Q: What does HSE06 give for Hf$_5$Mn$_4$Co (P4/mmm) (keeping the Hf$_5$Ru$_4$Co lattice)?
A: The computed E$_g$ is 0.00 eV.

Q: What does HISS give for Ba3Nb2TiO9 (P-3m1)?
A: The computed E$_g$ is 0.00 eV.